{"formula": "orthorhombic MnBAsO", "sg": "Pmc2_1", "xc": "HSE06", "magnetic moment [μB/atom]": 0.0}
{"formula": "monoclinic PtZrSe4", "sg": "P2/m", "xc": "r2SCAN+D3(BJ)", "volume [Å³/atom]": 23}
{"formula": "monoclinic InAgMgTe3", "sg": "Cm", "case": "keeping the MgAgGaTe3 lattice", "xc": "TASK", "theoretical smallest direct gap [eV]": 1.560}
{"formula": "VPd3", "sg": "Pm-3m", "case": "+3% uniaxial strain along [001]", "xc": "r2SCAN", "remark": "doubtful: the cells may be in different spin or electronic states, so their differences needn't come from the stated change", "magnetic moment [μB/atom]": 0.4}